Simulation summary

clean (110) surface of molybdenum, C atom (bonded to 2 H and 2 C) of intact adsorbed Si(nPr)(OMe)3, θ = 0.65 nm⁻²; r²SCAN ΔSCF on r²SCAN+rVV10 geometries (remark: not checked against measurements; at best metastable, as a reacted form is lower); initial-state part of the C 1s shift (relative to C bonded to 2 H and 2 C in gaseous Si(nPr)(OMe)3, after adding the adsorbate-free surface's work function): 1.95 eV
silanol-terminated SiO2 (α-cristobalite, (101) face) with 4.9 single ≡Si–OH sites per nm², C atom (in C5H5FeO3; bonded to H, O and 2 C; one of 2 alike) of the adsorbed product of the step O-Fe(C5H5)* + O3 → O-Fe(C5H5O3)* (earlier: FeCp2 binds at O-H and loses Cp as CpH), θ = 0.61 nm⁻²; r²SCAN ΔSCF on r²SCAN+rVV10 geometries (remark: not checked against measurements; the product may have lower forms); initial-state part of the C 1s shift (relative to C bonded to H, 2 C and Fe in gaseous FeCp2): 2.16 eV
1 ML H(fcc)/Ru(0001), C atom (in a molecule with no bond to the surface; bonded to 3 H and Si; one of 3 alike) of intact adsorbed SiMe3(NEt2), θ = 0.99 nm⁻²; r²SCAN ΔSCF on r²SCAN+rVV10 geometries (remark: not checked against measurements; at best metastable, as a reacted form is lower); initial-state part of the C 1s shift (relative to C bonded to 3 H and Si in gaseous SiMe3(NEt2), after adding the adsorbate-free surface's work function): 0.44 eV
clean (111) surface of copper, C atom (bonded to 3 H and C; one of 3 alike) of intact adsorbed AsH2(tBu), θ = 1.14 nm⁻²; r²SCAN ΔSCF on r²SCAN+rVV10 geometries (remark: not checked against measurements); initial-state part of the C 1s shift (relative to C bonded to 3 H and C in gaseous AsH2(tBu), after adding the adsorbate-free surface's work function): 1.19 eV
H-terminated Si(111) (one H per top-layer Si atom), C atom (in C5H3F6O2; bonded to 3 F and C; one of 2 alike) of reacted hexafluoroacetylacetone (enol) (turned into C5H3F6O2 (with H from the slab, on Si)), θ = 0.87 nm⁻²; r²SCAN ΔSCF on r²SCAN+rVV10 geometries (remark: not checked against measurements; other products may be lower); initial-state part of the C 1s shift (relative to C bonded to 3 F and C in gaseous Hhfac, a mean over 2 such atoms): -0.84 eV
SiO2 on a 4H-SiC(11-20) substrate, C atom (bonded to 3 Si at 1.77 to 1.79 Å; 2.1 Å from the defect's centre; 2.0 Å into the 4H-SiC from the interface) at a Si vacancy (charge -2; spin moment 2 μB; 3.8 Å into the 4H-SiC from the interface) in a stack; PBEsol ΔSCF on HSE06 geometries (remark: atoms' shifts narrowly missed their lab check; one small model of the interface); initial-state part of the C 1s shift (relative to the same atom without the defect): -2.17 eV; final-state (screening) part of the C 1s shift (relative to the same atom without the defect): -0.32 eV
bare In0.5Ga0.5As(110) surface, C atom (bonded to H and 2 C; one of 3 alike) of intact adsorbed pyridine, θ = 0.69 nm⁻²; r²SCAN ΔSCF on r²SCAN+rVV10 geometries (remark: not checked against measurements; the alloy is an ordered stand-in); initial-state part of the C 1s shift (relative to C bonded to H and 2 C in gaseous pyridine, a mean over 3 such atoms): 1.35 eV
distorted cubic TaN(100) without adsorbates, C atom (bonded to 3 H and C; one of 2 alike) of intact adsorbed iPrOH, θ = 0.65 nm⁻²; r²SCAN ΔSCF on r²SCAN+rVV10 geometries (remark: not checked against measurements; the thin slab distorts; the surface is metastable, as it has a lower form; the slab is probably too thin, so it may be 0.4 eV off); initial-state part of the C 1s shift (relative to C bonded to 3 H and C in gaseous iPrOH, a mean over 2 such atoms, after adding the adsorbate-free surface's work function): 0.86 eV
clean rutile SnO2(110), C atom (in CHO2; bonded to H and 2 O) of reacted HCOOH (split into CHO2 (on Sn) and H (on O)), θ = 0.78 nm⁻²; r²SCAN ΔSCF on r²SCAN+rVV10 geometries (remark: not checked against measurements; other products may be lower); initial-state part of the C 1s shift (relative to C bonded to H and 2 O in gaseous HCOOH): 1.76 eV
La2O3(0001) (hexagonal phase, clean surface), C atom (in C2H5S; bonded to 2 H, C and S) of reacted EtSH (split into C2H5S (on La) and H (on O)), θ = 0.83 nm⁻²; r²SCAN ΔSCF on r²SCAN+rVV10 geometries (remark: not checked against measurements; other products may be lower); initial-state part of the C 1s shift (relative to C bonded to 2 H, C and S in gaseous EtSH): -0.60 eV
clean β-Si3N4(10-10) surface, C atom (in C2H3O2; bonded to 2 O and C) of reacted acetic acid (split into C2H3O2 (on Si) and H (on N)), θ = 0.76 nm⁻²; r²SCAN ΔSCF on r²SCAN+rVV10 geometries (remark: not checked against measurements; other products may be lower); initial-state part of the C 1s shift (relative to C bonded to 2 O and C in gaseous AcOH): 3.38 eV
clean (111) surface of aluminum, C atom (in C12H10Co2O6; bonded to H, C and 2 Co) of reacted dicobalt hexacarbonyl tert-butylacetylene (rearranged), θ = 0.91 nm⁻²; r²SCAN ΔSCF on r²SCAN+rVV10 geometries (remark: not checked against measurements; other products may be lower); initial-state part of the C 1s shift (relative to C bonded to H, C and 2 Co in gaseous CCTBA, after adding the adsorbate-free surface's work function): -0.23 eV
O-covered Ir(111) (0.25 ML, fcc sites, 2×2), C atom (in C3H9AlN; bonded to 3 H and N; one of 3 alike) of reacted AlH3(NMe3) (split into C3H11AlN (on Ir and O) and H (on Ir)), θ = 0.98 nm⁻²; r²SCAN ΔSCF on r²SCAN+rVV10 geometries (remark: not checked against measurements; other products may be lower); initial-state part of the C 1s shift (relative to C bonded to 3 H and N in gaseous AlH3(NMe3), after adding the adsorbate-free surface's work function): 1.95 eV
bare TiN(100) surface, C atom (bonded to H, 2 C and Mg; one of 6 alike) of intact adsorbed MgCp2, θ = 0.86 nm⁻²; r²SCAN ΔSCF on r²SCAN+rVV10 geometries (remark: not checked against measurements; partly dissociated, with a bond stretched by over 18%); initial-state part of the C 1s shift (relative to C bonded to H, 2 C and Mg in gaseous MgCp2, after adding the adsorbate-free surface's work function): 0.07 eV
hydroxylated (-111) surface of monoclinic HfO2 with 2.3 terminal and 2.3 bridging OH groups per nm², C atom (in C4H12N2Sb; bonded to 3 H and N; 1.2 Å above the adsorbate-free surface's top heavy atom) of the adsorbed product of the step O-H* + Sb(NMe2)3 → O-Sb(NMe2)2* + HNMe2, θ = 0.76 nm⁻²; r²SCAN ΔSCF on r²SCAN+rVV10 geometries (remark: not checked against measurements; the product may have lower forms); initial-state part of the C 1s shift (relative to C bonded to 3 H and N in gaseous Sb(NMe2)3): 0.67 eV